hexagonal Li3Sb (P63/mmc), T/K = 300
functional: r²SCAN
lattice contribution to the thermal conductivity along a within one grain of size 100 nm: 2.3 W/m·K
b-axis κph within one 100 nm crystallite: 2.3 W/m·K
lattice thermal conductivity along the c axis within a single 100 nm grain: 2.0 W/m·K